Simulation summary

| crystal | symmetry | theory | result |
|---|---|---|---|
| As1 P3 Sc8 Se4 | #166 | DFT-r2SCAN | phosphorus 3p occupation number per atom 4.1; phosphorus 3p band centre (filled states only, Fermi level at zero) -3.60 eV; selenium 4p occupation number per atom 4.8; selenium 4p band centre (filled states only, Fermi level at zero) -4.66 eV |
| 6H-Ba3ZnSb2O9 | - | DFT-r2SCAN | barium 5p occupation number per atom 5.9; mean energy of the filled barium 5p states measured from the valence band edge -10.48 eV; zinc 3d occupation number per atom 10; mean energy of the filled zinc 3d states measured from the valence band edge -3.95 eV; antimony 5s occupation number per atom 0.7; mean energy of the filled antimony 5s states measured from the valence band edge -7.58 eV |
| C10H9Mo2N3O8 | #2 | r²SCAN+rVV10 | nitrogen 2p occupation number per atom 3.3; mean energy of the filled nitrogen 2p states measured from the valence band edge -5.12 eV; hydrogen 1s occupation number per atom 0.7; mean energy of the filled hydrogen 1s states measured from the valence band edge -5.93 eV |
| Ag1 Ga12 Zn3 | #12 | DFT-r2SCAN | silver 4d occupation number per atom 9.7; silver 4d band centre (filled states only, Fermi level at zero) -5.44 eV; zinc 3d occupation number per atom 9.9; zinc 3d band centre (filled states only, Fermi level at zero) -7.77 eV; gallium 4s occupation number per atom 1.3; gallium 4s band centre (filled states only, Fermi level at zero) -5.77 eV |